Computed values

At the r²SCAN with spin–orbit coupling level, free holes in stibioclaudetite (SbAsO3) (#14) shows a Seebeck coefficient at 600 K and a carrier concentration of 1e+18 cm⁻³ of 780 μV K⁻¹, a Seebeck coefficient at 600 K and a carrier concentration of 1e+19 cm⁻³ of 582 μV K⁻¹, a Seebeck coefficient at 600 K and a carrier concentration of 1e+20 cm⁻³ of 383 μV K⁻¹ and a Seebeck coefficient at 600 K and a carrier concentration of 1e+21 cm⁻³ of 187 μV K⁻¹.
At the r²SCAN with spin–orbit coupling level, free holes in lithium nitridotungstate (#137) shows a Seebeck coefficient at 600 K and a carrier concentration of 1e+18 cm⁻³ of 726 μV K⁻¹, a Seebeck coefficient at 600 K and a carrier concentration of 1e+19 cm⁻³ of 528 μV K⁻¹, a Seebeck coefficient at 600 K and a carrier concentration of 1e+20 cm⁻³ of 334 μV K⁻¹ and a Seebeck coefficient at 600 K and a carrier concentration of 1e+21 cm⁻³ of 164 μV K⁻¹.
At the HSE06 with spin–orbit coupling level, electrons as charge carriers in Y3PO3 (#12) shows a Seebeck coefficient at 600 K and a carrier concentration of 1e+18 cm⁻³ of -771 μV K⁻¹, a Seebeck coefficient at 600 K and a carrier concentration of 1e+19 cm⁻³ of -573 μV K⁻¹, a Seebeck coefficient at 600 K and a carrier concentration of 1e+20 cm⁻³ of -376 μV K⁻¹ and a Seebeck coefficient at 600 K and a carrier concentration of 1e+21 cm⁻³ of -186 μV K⁻¹.
According to HSE06 with spin–orbit coupling, holes in KMg(NH)(NH2) (Pnma) has a Seebeck coefficient at 600 K and a carrier concentration of 1e+18 cm⁻³ of 724 μV K⁻¹, a Seebeck coefficient at 600 K and a carrier concentration of 1e+19 cm⁻³ of 526 μV K⁻¹, a Seebeck coefficient at 600 K and a carrier concentration of 1e+20 cm⁻³ of 326 μV K⁻¹ and a Seebeck coefficient at 600 K and a carrier concentration of 1e+21 cm⁻³ of 116 μV K⁻¹.
According to r²SCAN with spin–orbit coupling, holes in WO2Cl2 (Pmc21) has a Seebeck coefficient at 600 K and a carrier concentration of 1e+18 cm⁻³ of 830 μV K⁻¹, a Seebeck coefficient at 600 K and a carrier concentration of 1e+19 cm⁻³ of 632 μV K⁻¹, a Seebeck coefficient at 600 K and a carrier concentration of 1e+20 cm⁻³ of 434 μV K⁻¹ and a Seebeck coefficient at 600 K and a carrier concentration of 1e+21 cm⁻³ of 240 μV K⁻¹.
At the r²SCAN with spin–orbit coupling level, free holes in distrontium stannate (#138) (remark: The holes are so heavy that they may hop rather than move in bands, which the calculation assumes) shows a Seebeck coefficient at 600 K and a carrier concentration of 1e+18 cm⁻³ of 817 μV K⁻¹, a Seebeck coefficient at 600 K and a carrier concentration of 1e+19 cm⁻³ of 618 μV K⁻¹, a Seebeck coefficient at 600 K and a carrier concentration of 1e+20 cm⁻³ of 420 μV K⁻¹ and a Seebeck coefficient at 600 K and a carrier concentration of 1e+21 cm⁻³ of 226 μV K⁻¹.
According to r²SCAN with spin–orbit coupling, free holes in post-perovskite magnesium metagermanate has a Seebeck coefficient at 600 K and a carrier concentration of 1e+18 cm⁻³ of 831 μV K⁻¹, a Seebeck coefficient at 600 K and a carrier concentration of 1e+19 cm⁻³ of 633 μV K⁻¹, a Seebeck coefficient at 600 K and a carrier concentration of 1e+20 cm⁻³ of 436 μV K⁻¹ and a Seebeck coefficient at 600 K and a carrier concentration of 1e+21 cm⁻³ of 249 μV K⁻¹.
According to DFT-HSE06, free holes in PrPt3B (#99) has a Seebeck coefficient at 600 K and a carrier concentration of 1e+18 cm⁻³ of 1 μV K⁻¹, a Seebeck coefficient at 600 K and a carrier concentration of 1e+19 cm⁻³ of 1 μV K⁻¹, a Seebeck coefficient at 600 K and a carrier concentration of 1e+20 cm⁻³ of 1 μV K⁻¹ and a Seebeck coefficient at 600 K and a carrier concentration of 1e+21 cm⁻³ of 4 μV K⁻¹.
At the r²SCAN with spin–orbit coupling level, electrons as charge carriers in barium metaantimonate (#162) shows a Seebeck coefficient at 600 K and a carrier concentration of 1e+18 cm⁻³ of -481 μV K⁻¹, a Seebeck coefficient at 600 K and a carrier concentration of 1e+19 cm⁻³ of -286 μV K⁻¹ and a Seebeck coefficient at 600 K and a carrier concentration of 1e+20 cm⁻³ of -116 μV K⁻¹.
At the HSE06 with spin–orbit coupling level, electrons as charge carriers in K3BaCu7S6 (#12) shows a Seebeck coefficient at 600 K and a carrier concentration of 1e+18 cm⁻³ of -561 μV K⁻¹, a Seebeck coefficient at 600 K and a carrier concentration of 1e+19 cm⁻³ of -363 μV K⁻¹, a Seebeck coefficient at 600 K and a carrier concentration of 1e+20 cm⁻³ of -167 μV K⁻¹ and a Seebeck coefficient at 600 K and a carrier concentration of 1e+21 cm⁻³ of -28 μV K⁻¹.
According to HSE06 with spin–orbit coupling, free holes in CsLiSO3·2H2O (#8) has a Seebeck coefficient at 600 K and a carrier concentration of 1e+18 cm⁻³ of 788 μV K⁻¹, a Seebeck coefficient at 600 K and a carrier concentration of 1e+19 cm⁻³ of 590 μV K⁻¹, a Seebeck coefficient at 600 K and a carrier concentration of 1e+20 cm⁻³ of 391 μV K⁻¹ and a Seebeck coefficient at 600 K and a carrier concentration of 1e+21 cm⁻³ of 191 μV K⁻¹.
At the HSE06 with spin–orbit coupling level, electrons as charge carriers in Hg2SnSe4 (#82) shows a Seebeck coefficient at 600 K and a carrier concentration of 1e+18 cm⁻³ of -299 μV K⁻¹, a Seebeck coefficient at 600 K and a carrier concentration of 1e+19 cm⁻³ of -130 μV K⁻¹ and a Seebeck coefficient at 600 K and a carrier concentration of 1e+20 cm⁻³ of -43 μV K⁻¹.
At the r²SCAN with spin–orbit coupling level, electrons in LiNbO3-type ZnSnO3 (R3c) shows a Seebeck coefficient at 600 K and a carrier concentration of 1e+18 cm⁻³ of -393 μV K⁻¹, a Seebeck coefficient at 600 K and a carrier concentration of 1e+19 cm⁻³ of -204 μV K⁻¹ and a Seebeck coefficient at 600 K and a carrier concentration of 1e+20 cm⁻³ of -66 μV K⁻¹.
At the r²SCAN with spin–orbit coupling level, free holes in CaLaNS (#160) shows a Seebeck coefficient at 600 K and a carrier concentration of 1e+18 cm⁻³ of 840 μV K⁻¹, a Seebeck coefficient at 600 K and a carrier concentration of 1e+19 cm⁻³ of 642 μV K⁻¹, a Seebeck coefficient at 600 K and a carrier concentration of 1e+20 cm⁻³ of 444 μV K⁻¹ and a Seebeck coefficient at 600 K and a carrier concentration of 1e+21 cm⁻³ of 249 μV K⁻¹.
According to HSE06 with spin–orbit coupling, holes in YAg3S3 (R-3) has a Seebeck coefficient at 600 K and a carrier concentration of 1e+18 cm⁻³ of 678 μV K⁻¹, a Seebeck coefficient at 600 K and a carrier concentration of 1e+19 cm⁻³ of 480 μV K⁻¹, a Seebeck coefficient at 600 K and a carrier concentration of 1e+20 cm⁻³ of 290 μV K⁻¹ and a Seebeck coefficient at 600 K and a carrier concentration of 1e+21 cm⁻³ of 114 μV K⁻¹.
At the r²SCAN with spin–orbit coupling level, electrons as charge carriers in Hg3CdTe4 (#31) (remark: The undoped crystal's own electrons and holes change the coefficient by 10 μV/K or more up to 10¹⁸ per cm³ at 300 K, up to 10¹⁸ at 600 K and up to 10¹⁹ at 900 K, and the second set's often at heavier doping and lower temperature too. Those values hang on the gap, and on giving electrons and holes the same relaxation time. r2SCAN can close a real gap) shows a Seebeck coefficient at 600 K and a carrier concentration of 1e+18 cm⁻³ of -81 μV K⁻¹ and a Seebeck coefficient at 600 K and a carrier concentration of 1e+19 cm⁻³ of -81 μV K⁻¹.